DFT results

DFT-PBEsol predicts that rhombohedral Na₂Zn₁₇ (R3̄m) has a shear modulus of 30 GPa and a Young's modulus of 78 GPa.
DFT-r2SCAN gives orthorhombic PrPaNi₂In (Cmmm) a shear modulus of 35 GPa and a Young's modulus of 95 GPa.
DFT-r2SCAN gives triclinic KSrBiTeO₆ (P1̄) a shear modulus of 55 GPa and a Young's modulus of 143 GPa.
DFT-r2SCAN predicts that orthorhombic BaSn₄ (Cmcm) has a shear modulus of 20 GPa and a Young's modulus of 51 GPa.
DFT-PBEsol gives hexagonal PrAu₃Tl₂ (P6₃/mmc) a shear modulus of 15 GPa and a Young's modulus of 42 GPa.
DFT-r2SCAN predicts that hexagonal Fe₃GaTe₂ (P6₃/mmc) has a shear modulus of 18 GPa and a Young's modulus of 45 GPa.
r2SCAN+rVV10 gives monoclinic InGaSe₃ (Cm) a shear modulus of 18 GPa and a Young's modulus of 45 GPa.
DFT-r2SCAN gives Pd3ThSe4 (Pm-3n) a shear modulus of 21 GPa and a Young's modulus of 59 GPa.
DFT-r2SCAN gives rhombohedral ScZrNb₂N₄ (R3̄m) a shear modulus of 169 GPa and a Young's modulus of 423 GPa.
DFT-r2SCAN gives rhombohedral Na₃PO₄ (R3c) a shear modulus of 30.3 GPa and a Young's modulus of 75.7 GPa.
r2SCAN+rVV10 predicts that monoclinic ordered Cd₀.₅Zn₀.₅As₂ (P2₁/c) has a shear modulus of 27 GPa and a Young's modulus of 70 GPa.
r2SCAN+U gives gillespite (BaFeSi₄O₁₀) a shear modulus of 28 GPa and a Young's modulus of 77 GPa.